Calculated properties

compound; system; functional; remark; interlayer shear frequency ω_S in the rigid-layer model [cm^-1]; rigid-layer LBM frequency [cm^-1]
AbbA BaaB-stacked GaSe-type Ga2SeTe bilayer, upper layer Se-Ga-Ga-Te and lower layer Te-Ga-Ga-Se from the bottom; site order: bottom to top, uppercase = anion; rev-vdW-DF2; not checked against measurements; 11.8; 23.6
a bilayer of BiTeCl (Te-Bi-Cl from the bottom) on BiTeCl (Cl-Bi-Te from the bottom) in AcB AcB stacking; sites lettered from the bottom, anions in capitals; optB86b-vdW; not checked against measurements; 16.2; 23.2
bilayer of H-MoSeTe (Se-Mo-Te from the bottom) on H-MoSeTe (Te-Mo-Se from the bottom) in AbA CbC stacking; site order: bottom to top, uppercase = anion; optB86b-vdW; not checked against measurements; 15.1; 25.4